Compound	Symmetry	Case	Theory	Remark	Result
alpha-Al$_{2}$O$_{3}$	R$\bar{3}$c, rhombohedral	$\mathrm{Zr_{Al}}$–$\mathrm{Cl_{O}}$ center, charge +1, spin 1/2, about C1 symmetry, nucleus: Cl with 3 Al at 2.13 to 2.27 Å and 1 Zr at 2.39 Å, part of the defect, 2.39 Å from the atom with the most spin	r²SCAN on HSE06 geometries	-	³⁵Cl NQCC 14.2 MHz; ∫(ρ↑ − ρ↓) dV over the atom's Voronoi cell 0.051 electrons
4H-CSi	-	$\mathrm{Ti_{Si}}$–$\mathrm{Cl_{C}}$ center, 4H polytype, charge -1, spin 1, on the quasi-cubic site of C and the quasi-cubic site of Si, about Cs symmetry, nucleus: Cl with 2 Si at 2.22 Å and 1 Ti at 2.37 Å, part of the defect, 2.37 Å from the atom with the most spin	DD-PBE0 on HSE06 geometries	-	³⁵Cl NQCC 21.3 MHz; ∫(ρ↑ − ρ↓) dV over the atom's Voronoi cell 0.078 electrons
m-O$_{2}$Zr	-	$\mathrm{Mg_{Zr}}$–$\mathrm{Cl_{O}}$ center, charge 0, spin 1/2, on the O site with 3 Zr at a mean 2.09 Å, about C1 symmetry, nucleus: Cl with 1 Mg at 2.34 Å, 3 Zr at 2.49 to 3.26 Å and 1 O at 2.50 Å, part of the defect, 2.5 Å from the atom with the most spin	DD-PBE0 on HSE06 geometries	this charge is never the stable one	³⁵Cl NQCC -16.7 MHz; ∫(ρ↑ − ρ↓) dV over the atom's Voronoi cell 0.109 electrons
monoclinic Ga$_{2}$O$_{3}$	-	$\mathrm{Fe_{Ga}}$–$\mathrm{Cl_{O}}$ center, charge +1, spin 5/2, on the O site with 3 Ga at a mean 1.91 Å and the Ga site with 6 O at a mean 2.00 Å, about C1 symmetry, nucleus: Cl with 2 Ga at 2.27 to 2.40 Å and 1 Fe at 2.40 Å, part of the defect, 2.4 Å from the atom with the most spin	HSE06	-	³⁵Cl NQCC -14.9 MHz; asymmetry parameter of the electric-field-gradient (EFG) tensor 0.78; ∫(ρ↑ − ρ↓) dV over the atom's Voronoi cell 0.061 electrons; s-projected spin magnetization within the atom's PAW sphere 0.005 electrons; p-orbital spin population in the atom's PAW sphere 0.048 electrons; N$_{d}$↑ − N$_{d}$↓ in the atom's PAW sphere 0.001 electrons